Simulation summary

GGA-PBEsol run on Rh4Zn3Sn in I4/mmm (remark: without LO-TO splitting) finished: highest Γ-point phonon frequency = 234 1/cm
EAM (force field) run on monoclinic CoPt4Ni8 in C2/m, No. 12 finished: lowest optical phonon frequency at Γ (imaginary shown as negative) = 53.91 1/cm
GGA-PBEsol run on tetragonal HfMnGa in I4mm, No. 107 (remark: without LO-TO splitting) finished: highest Γ-point phonon frequency = 240 1/cm
HSE06 hybrid DFT run on rhombohedral Sb4Te3 in R-3m, No. 166, -3% strain applied along the [11-20] axis finished: strain energy Es = 5.389 meV per atom, tension-positive uniaxial stress = -1.722 GPa
HSE06 hybrid DFT run on orthorhombic InGa4P3Sb2 in Imm2, No. 44, [001] axis strained by +1.6%, remaining dimensions unchanged finished: calculated minimum direct band gap = 0.692 eV, strain energy Es = 1.939 meV per atom, tension-positive uniaxial stress = 1.661 GPa
PBEsol+SOC run on UFe3B2 in P6/mmm, +4.5% biaxial strain in the (0001) plane, other dimensions held finished: density of states within about 0.2 eV of the Fermi energy = 0.882 states/eV per atom, strain energy Es = 75.99 meV per atom, average in-plane normal stress (+ tensile, − compressive) = 23.52 GPa
Hartree-Fock run on trigonal Ga3Al3P4Sb2 in P3m1, No. 156, in the unit cell of Ga3Al3P4As2 finished: calculated Eg = 6.07 eV
GGA-PBEsol run on orthorhombic ordered AgTe0.5S0.5 in Cmc2_1, No. 36 finished: lowest optical phonon frequency at Γ (imaginary shown as negative) = 27.45 1/cm
LDA+U run on trigonal RbNiO6I in P312, No. 149 (remark: doubtful) finished: orientationally averaged effective hole mass (harmonic average) = 5.296 mₑ
r2SCAN meta-GGA run on Nb2CrMn3Ru6 in C2/m finished: volume = 14.3 Å3/atom
r2SCAN meta-GGA run on cubic Cu4Al in P2_13, No. 198, ε_biax = +1% in the (001) plane finished: optical reflectivity at a wavelength of 589 nm = 67.30 %, refractive index at 589 nm = 2.350, optical constant k at λ = 589 nm = 4.185, refractive index at 193 nm = 1.067, optical constant k at λ = 193 nm = 1.769
GGA-PBEsol run on cubic ScPb2TaO6 in Fm-3m finished: volume = 13.3 Å3/atom
DFT-LDA run on monoclinic InBi3STe5 in Cm, No. 8 finished: orientationally averaged effective hole mass (harmonic average) = 0.623 mₑ
SevenNet-0 (machine-learned potential) run on orthorhombic Ag2FeGeSe4 in Pmn2_1, No. 31 (remark: not the ground state) finished: formation energy from the elements = -0.20 eV atom⁻¹ [expt.: Ag2FeGeSe4 (phase not stated): formation enthalpy = -228.7 kJ/mol (298 K, first of two phase regions, EMF of galvanic cells)]
HSE06 hybrid DFT run on orthorhombic Cu2HgGeTe4 in Aem2, No. 39 (remark: doubtful: it includes the strain energy of another functional's geometry) finished: total energy with respect to the I-42m-ordered phase = 71.89 meV per atom
PET-MAD-S 1.6+D3(BJ) (machine-learned potential) run on monoclinic ordered HgSe0.75S0.25 in Cm, No. 8 finished: incompressibility = 22 GPa